We ran ωB97M-V/SMD//B3LYP-D4 on Ge–H bond oxidation by peracetic acid (PAA) in water for the Ge(GeH<sub>3</sub>)<sub>2</sub>(SiH<sub>3</sub>)-H cluster model of SiGe (3 further explicit waters, etchant at 1 mol/L, one-step oxidation) (remark: this method missed its lab check; the change with temperature is unreliable; B3LYP-D4 and ωB97M-V disagree, so the saddle may be misplaced; probably too high, as this functional overestimates saddles with a long O-O bond; ωB97M-V's barriers for Ge and SiGe are far above those from measured etch rates) and found that its Gibbs free energy barrier at 80 °C (largest rise from the reactants or any preceding minimum) is 130.7 kJ mol⁻¹ and its log₁₀(k<sub>TST</sub>/s⁻¹) per bond (80 °C, [etchant] = 1 M) is -6.5.
When Ga-O bond cleavage by H<sub>3</sub>PO<sub>4</sub> in aqueous solution in Ga(OH)<sub>2</sub>(H<sub>2</sub>O)-OSn(OH)<sub>3</sub> (a cluster model for In, Ga, Zn or Sn oxides such as IGZO or ITO) (3 further explicit waters, etchant at 1 mol/L, a path on which the metal first binds the new group) is calculated with ωB97M-V/SMD//B3LYP-D4 (remark: this method missed its lab check; the change with temperature is unreliable; rough, as its top isn't a saddle; the metal has fewer neighbors than in many solids, so may react far more easily than its film; the metal may hold too few waters; ωB97M-V's barriers on metals are below measured ones; forms with a further bridge, which can be much lower, were left out), the Gibbs free energy barrier at 80 °C (largest rise from the reactants or any preceding minimum) is 42.4 kJ mol⁻¹, the log₁₀(k<sub>TST</sub>/s⁻¹) per bond (80 °C, [etchant] = 1 M) is 6.6, the Gibbs free energy barrier at 160 °C (largest rise from the reactants or any preceding minimum) is 42.5 kJ mol⁻¹ and the log₁₀(k<sub>TST</sub>/s⁻¹) per bond (160 °C, [etchant] = 1 M) is 7.8.
When the aqueous cleavage of the Si-N bond of Si(OH)3-NHBH2 (a cluster model of SiBN) by OH⁻ (3 further explicit waters, etchant at 1 mol/L, associative path) is calculated with ωB97M-V/SMD//B3LYP-D4 (remark: this method missed its lab check; the change with temperature is unreliable; ωB97M-V's Si-N barriers are far below those from measured etch rates), the Gibbs free energy barrier at 80 °C (largest rise from the reactants or any preceding minimum) is 69.5 kJ mol⁻¹ and the log₁₀(k<sub>TST</sub>/s⁻¹) per bond (80 °C, [etchant] = 1 M) is 2.6.
We ran ωB97M-V/SMD//B3LYP-D4 on SiGe oxide etching by acid hydrolysis with H<sub>3</sub>O⁺(aq) (cluster Ge(OH)<sub>3</sub>-OSiH<sub>3</sub>, Ge-O bond broken) (3 further explicit waters, etchant at 1 mol/L, associative path) (remark: this method missed its lab check; the change with temperature is unreliable; probably too high, as the hydronium must stay beside the bond) and found that its Gibbs free energy barrier at 80 °C (largest rise from the reactants or any preceding minimum) is 71.0 kJ mol⁻¹, its log₁₀(k<sub>TST</sub>/s⁻¹) per bond (80 °C, [etchant] = 1 M) is 2.4, its Gibbs free energy barrier at 160 °C (largest rise from the reactants or any preceding minimum) is 87.6 kJ mol⁻¹ and its log₁₀(k<sub>TST</sub>/s⁻¹) per bond (160 °C, [etchant] = 1 M) is 2.4.
When the aqueous cleavage of the Ge-O bond of Ge(OH)3-OGe(OH)3 (a cluster model of GeO2) by HF (3 further explicit waters, etchant at 1 mol/L, associative path) is calculated with ωB97M-V/SMD//B3LYP-D4 (remark: this method missed its lab check; the change with temperature is unreliable), the Gibbs free energy barrier at 80 °C (largest rise from the reactants or any preceding minimum) is 44.9 kJ mol⁻¹ and the log₁₀(k<sub>TST</sub>/s⁻¹) per bond (80 °C, [etchant] = 1 M) is 6.2.
When the acidic hydrolysis of the SiC or SiCO cluster model Si(OH)<sub>3</sub>-CH<sub>2</sub>SiH<sub>3</sub> at its Si–C bond by H<sub>3</sub>O⁺ in the aqueous phase (3 further explicit waters, etchant at 1 mol/L, dissociative path) is calculated with ωB97M-V/SMD//B3LYP-D4 (remark: this method missed its lab check; the change with temperature is unreliable; probably too high, as the hydronium must stay beside the bond), the Gibbs free energy barrier at 80 °C (largest rise from the reactants or any preceding minimum) is 175.8 kJ mol⁻¹, the log₁₀(k<sub>TST</sub>/s⁻¹) per bond (80 °C, [etchant] = 1 M) is -13.1, the Gibbs free energy barrier at 160 °C (largest rise from the reactants or any preceding minimum) is 192.2 kJ mol⁻¹ and the log₁₀(k<sub>TST</sub>/s⁻¹) per bond (160 °C, [etchant] = 1 M) is -10.2.
When the aqueous cleavage of the Si-O bond of Si(OSiH3)3-OSiH3 (a cluster model of SiO2) by H3PO4 (3 further explicit waters, etchant at 1 mol/L, associative path) is calculated with ωB97M-V/SMD//B3LYP-D4 (remark: this method missed its lab check; the change with temperature is unreliable), the Gibbs free energy barrier at 80 °C (largest rise from the reactants or any preceding minimum) is 90.7 kJ mol⁻¹, the log₁₀(k<sub>TST</sub>/s⁻¹) per bond (80 °C, [etchant] = 1 M) is -0.5, the Gibbs free energy barrier at 160 °C (largest rise from the reactants or any preceding minimum) is 111.1 kJ mol⁻¹ and the log₁₀(k<sub>TST</sub>/s⁻¹) per bond (160 °C, [etchant] = 1 M) is -0.4.
We ran ωB97M-V/SMD//B3LYP-D4 on the aqueous cleavage of the Si-H bond of SiH2(SiH3)-H (a cluster model of silicon) by HF (3 further explicit waters, etchant at 1 mol/L, direct path with no adduct) (remark: this method missed its lab check; the change with temperature is unreliable) and found that its Gibbs free energy barrier at 80 °C (largest rise from the reactants or any preceding minimum) is 98.4 kJ mol⁻¹ and its log₁₀(k<sub>TST</sub>/s⁻¹) per bond (80 °C, [etchant] = 1 M) is -1.7.
We ran ωB97M-V/SMD//B3LYP-D4 on the aqueous cleavage of the Si-F bond of Si(OH)2F-F by acid hydrolysis with H3O⁺ (3 further explicit waters, etchant at 1 mol/L, associative path) (remark: this method missed its lab check; the change with temperature is unreliable; probably too high, as the hydronium must stay beside the bond) and found that its Gibbs free energy barrier at 80 °C (largest rise from the reactants or any preceding minimum) is 103.2 kJ mol⁻¹, its log₁₀(k<sub>TST</sub>/s⁻¹) per bond (80 °C, [etchant] = 1 M) is -2.4, its Gibbs free energy barrier at 160 °C (largest rise from the reactants or any preceding minimum) is 121.6 kJ mol⁻¹ and its log₁₀(k<sub>TST</sub>/s⁻¹) per bond (160 °C, [etchant] = 1 M) is -1.7.
When the aqueous cleavage of the Hf-O bond of Hf(OH)3-OAl(OH)2(H2O) (a cluster model of doped or mixed HfO2) by acid hydrolysis with H3O⁺ (3 further explicit waters, etchant at 1 mol/L, hydrolysis) is calculated with ωB97M-V/SMD//B3LYP-D4 (remark: this method missed its lab check; the change with temperature is unreliable; the metal has fewer neighbors than in many solids, so may react far more easily than its film; the metal may hold too few waters; ωB97M-V's barriers on metals are below measured ones; forms with a further bridge, which can be much lower, were left out), the Gibbs free energy barrier at 80 °C (largest rise from the reactants or any preceding minimum) is 45.7 kJ mol⁻¹, the log₁₀(k<sub>TST</sub>/s⁻¹) per bond (80 °C, [etchant] = 1 M) is 6.1, the Gibbs free energy barrier at 160 °C (largest rise from the reactants or any preceding minimum) is 48.1 kJ mol⁻¹ and the log₁₀(k<sub>TST</sub>/s⁻¹) per bond (160 °C, [etchant] = 1 M) is 7.2.
When the aqueous cleavage of the Si-Ge bond of Si(OSiH3)3-GeH3 (a cluster model of SiGe under its native oxide) by HF (3 further explicit waters, etchant at 1 mol/L, associative path) is calculated with ωB97M-V/SMD//B3LYP-D4 (remark: this method missed its lab check; the change with temperature is unreliable; ωB97M-V's barriers for Ge and SiGe are far above those from measured etch rates), the Gibbs free energy barrier at 80 °C (largest rise from the reactants or any preceding minimum) is 88.5 kJ mol⁻¹ and the log₁₀(k<sub>TST</sub>/s⁻¹) per bond (80 °C, [etchant] = 1 M) is -0.2.
When SiF<sub>3</sub>–CH<sub>3</sub> + HF (aqueous Si–C cleavage, low-k organosilicate cluster model) (4 further explicit waters, etchant at 1 mol/L, associative path) is calculated with ωB97M-V/SMD//B3LYP-D4 (remark: this method missed its lab check; the change with temperature is unreliable), the Gibbs free energy barrier at 80 °C (largest rise from the reactants or any preceding minimum) is 150.7 kJ mol⁻¹ and the log₁₀(k<sub>TST</sub>/s⁻¹) per bond (80 °C, [etchant] = 1 M) is -9.4.
When Ge-Ge bond cleavage in GeH<sub>2</sub>(OH)-GeH<sub>3</sub> (a cluster model of germanium) by HF<sub>2</sub>⁻ in aqueous solution (3 further explicit waters, etchant at 1 mol/L, direct path with no adduct) is calculated with ωB97M-V/SMD//B3LYP-D4 (remark: this method missed its lab check; the change with temperature is unreliable; the vibrations don't confirm a saddle; ωB97M-V's barriers for Ge and SiGe are far above those from measured etch rates), the Gibbs free energy barrier at 80 °C (largest rise from the reactants or any preceding minimum) is 132.8 kJ mol⁻¹ and the log₁₀(k<sub>TST</sub>/s⁻¹) per bond (80 °C, [etchant] = 1 M) is -6.8.
When Si(OSiH<sub>3</sub>)<sub>3</sub>–CH<sub>3</sub> + H<sub>3</sub>PO<sub>4</sub> (aqueous Si–C cleavage, low-k organosilicate cluster model) (3 further explicit waters, etchant at 1 mol/L, direct path with no adduct) is calculated with ωB97M-V/SMD//B3LYP-D4 (remark: this method missed its lab check; the change with temperature is unreliable), the Gibbs free energy barrier at 80 °C (largest rise from the reactants or any preceding minimum) is 206.6 kJ mol⁻¹, the log₁₀(k<sub>TST</sub>/s⁻¹) per bond (80 °C, [etchant] = 1 M) is -17.7, the Gibbs free energy barrier at 160 °C (largest rise from the reactants or any preceding minimum) is 224.7 kJ mol⁻¹ and the log₁₀(k<sub>TST</sub>/s⁻¹) per bond (160 °C, [etchant] = 1 M) is -14.1.
We ran ωB97M-V/SMD//B3LYP-D4 on the aqueous cleavage of the Al-N bond of Al(OH)2(H2O)-NHAl(OH)2(H2O) (a cluster model of AlN) by water (3 further explicit waters, in pure water, hydrolysis) (remark: this method missed its lab check; the change with temperature is unreliable; the metal has fewer neighbors than in many solids, so may react far more easily than its film; the metal may hold too few waters; ωB97M-V's barriers on metals are below measured ones; forms with a further bridge, which can be much lower, were left out) and found that its Gibbs free energy barrier at 80 °C (largest rise from the reactants or any preceding minimum) is 62.4 kJ mol⁻¹, its log10 of the reaction rate per bond in 1/s from the Eyring equation for pure water at 80 °C is 3.6, its Gibbs free energy barrier at 160 °C (largest rise from the reactants or any preceding minimum) is 74.2 kJ mol⁻¹ and its log10 of the reaction rate per bond in 1/s from the Eyring equation for pure water at 160 °C is 4.0.
We ran ωB97M-V/SMD//B3LYP-D4 on the Ge–Si oxidation reaction between HO<sub>2</sub>⁻ and the Ge(SiH<sub>3</sub>)<sub>2</sub>(OH)–SiH<sub>3</sub> molecular cluster model of SiGe in aqueous solution (3 further explicit waters, etchant at 1 mol/L, multistep oxidation) (remark: this method missed its lab check; the change with temperature is unreliable; ωB97M-V's barriers for Ge and SiGe are far above those from measured etch rates) and found that its Gibbs free energy barrier at 80 °C (largest rise from the reactants or any preceding minimum) is 40.6 kJ mol⁻¹ and its log₁₀(k<sub>TST</sub>/s⁻¹) per bond (80 °C, [etchant] = 1 M) is 6.9.
We ran ωB97M-V/SMD//B3LYP-D4 on the aqueous cleavage of the Sn-O bond of Sn(CH3)(OH)2-OSn(OH)2CH3 (a cluster model of a tin-oxo resist) by H2PO4⁻ (3 further explicit waters, etchant at 1 mol/L, a path on which the metal first binds the new group) (remark: this method missed its lab check; the change with temperature is unreliable; the metal has fewer neighbors than in many solids, so may react far more easily than its film; the metal may hold too few waters; ωB97M-V's barriers on metals are below measured ones; forms with a further bridge, which can be much lower, were left out) and found that its Gibbs free energy barrier at 80 °C (largest rise from the reactants or any preceding minimum) is 38.7 kJ mol⁻¹, its log₁₀(k<sub>TST</sub>/s⁻¹) per bond (80 °C, [etchant] = 1 M) is 7.1, its Gibbs free energy barrier at 160 °C (largest rise from the reactants or any preceding minimum) is 39.1 kJ mol⁻¹ and its log₁₀(k<sub>TST</sub>/s⁻¹) per bond (160 °C, [etchant] = 1 M) is 8.2.
We ran ωB97M-V/SMD//B3LYP-D4 on the aqueous-phase reaction of HF<sub>2</sub>⁻ with SiH(SiH<sub>3</sub>)(OH)-SiH<sub>3</sub> (Si cluster model) that breaks the Si-Si bond (3 further explicit waters, etchant at 1 mol/L, associative path) (remark: this method missed its lab check; the change with temperature is unreliable) and found that its Gibbs free energy barrier at 80 °C (largest rise from the reactants or any preceding minimum) is 71.9 kJ mol⁻¹ and its log₁₀(k<sub>TST</sub>/s⁻¹) per bond (80 °C, [etchant] = 1 M) is 2.2.
When NH<sub>3</sub>-assisted hydrolysis of the Si–N bond in the silicon nitride cluster model Si(NH<sub>2</sub>)<sub>2</sub>(OH)-NHSiH<sub>3</sub> in aqueous solution (3 further explicit waters, etchant at 1 mol/L, associative path) is calculated with ωB97M-V/SMD//B3LYP-D4 (remark: this method missed its lab check; the change with temperature is unreliable; ωB97M-V's Si-N barriers are far below those from measured etch rates), the Gibbs free energy barrier at 80 °C (largest rise from the reactants or any preceding minimum) is 69.8 kJ mol⁻¹ and the log₁₀(k<sub>TST</sub>/s⁻¹) per bond (80 °C, [etchant] = 1 M) is 2.5.
We ran ωB97M-V/SMD//B3LYP-D4 on Si–O bond cleavage in Si(OH)<sub>3</sub>-OSi(OH)<sub>3</sub> (a cluster model of SiO<sub>2</sub>) by OH⁻ in aqueous solution (3 further explicit waters, etchant at 1 mol/L, associative path) (remark: this method missed its lab check; the change with temperature is unreliable) and found that its Gibbs free energy barrier at 80 °C (largest rise from the reactants or any preceding minimum) is 44.3 kJ mol⁻¹ and its log₁₀(k<sub>TST</sub>/s⁻¹) per bond (80 °C, [etchant] = 1 M) is 6.3.
We ran ωB97M-V/SMD//B3LYP-D4 on the aqueous cleavage of the Si-Si bond of SiH(SiH3)(OH)-SiH3 (a cluster model of silicon) by HF (3 further explicit waters, etchant at 1 mol/L, associative path) (remark: this method missed its lab check; the change with temperature is unreliable) and found that its Gibbs free energy barrier at 80 °C (largest rise from the reactants or any preceding minimum) is 94.0 kJ mol⁻¹ and its log₁₀(k<sub>TST</sub>/s⁻¹) per bond (80 °C, [etchant] = 1 M) is -1.0.
When the breaking of the Al-Sb bond in a cluster model of AlSb, Al(OH)<sub>2</sub>(H<sub>2</sub>O)-SbH<sub>2</sub>, on reaction with H<sub>3</sub>PO<sub>4</sub> in the aqueous phase (3 further explicit waters, etchant at 1 mol/L, a path on which the metal first binds the new group) is calculated with ωB97M-V/SMD//B3LYP-D4 (remark: this method missed its lab check; the change with temperature is unreliable; the metal has fewer neighbors than in many solids, so may react far more easily than its film; the metal may hold too few waters; ωB97M-V's barriers on metals are below measured ones), the Gibbs free energy barrier at 80 °C (largest rise from the reactants or any preceding minimum) is 35.5 kJ mol⁻¹, the log₁₀(k<sub>TST</sub>/s⁻¹) per bond (80 °C, [etchant] = 1 M) is 7.6, the Gibbs free energy barrier at 160 °C (largest rise from the reactants or any preceding minimum) is 51.7 kJ mol⁻¹ and the log₁₀(k<sub>TST</sub>/s⁻¹) per bond (160 °C, [etchant] = 1 M) is 6.7.
We ran ωB97M-V/SMD//B3LYP-D4 on the aqueous cleavage of the Si-O bond of Si(OH)3-OH by OH⁻ (3 further explicit waters, etchant at 1 mol/L, associative path) (remark: this method missed its lab check; the change with temperature is unreliable) and found that its Gibbs free energy barrier at 80 °C (largest rise from the reactants or any preceding minimum) is 51.7 kJ mol⁻¹ and its log₁₀(k<sub>TST</sub>/s⁻¹) per bond (80 °C, [etchant] = 1 M) is 5.2.
We ran ωB97M-V/SMD//B3LYP-D4 on Si nitride Si-N bond cleavage by HF + H<sub>3</sub>O⁺ (Si(NH<sub>2</sub>)(OH)<sub>2</sub>-N(SiH<sub>3</sub>)<sub>2</sub> cluster, water as solvent) (3 further explicit waters, etchant at 1 mol/L, its parts already together, associative path) (remark: this method missed its lab check; the change with temperature is unreliable; probably overstates the barrier, as another protonated group would leave first; ωB97M-V's Si-N barriers are far below those from measured etch rates) and found that its Gibbs free energy barrier at 80 °C (largest rise from the reactants or any preceding minimum) is 25.9 kJ mol⁻¹ and its log10 of the pseudo-first-order Eyring rate constant per bond in s⁻¹ at 80 °C and 1 mol/L preassociated etchant is 9.0.